Simulation summary

aluminum antimonide (100) on gallium antimonide (100), coincidence cell 2 | HSE06 | valence band offset (AlSb relative to GaSb) -0.45 eV; vs experiment: the interface of GaSb with AlSb: valence band offset = 0.4 eV (in size, superlattice, photoemission)
Fm-3m GeTe(110) on R-3m LaSb5O12(10-14) | r2SCAN+rVV10 with HSE06 band edges | valence band offset (GeTe relative to LaSb5O12) 3.56 eV | conduction band offset (GeTe relative to LaSb5O12) -0.86 eV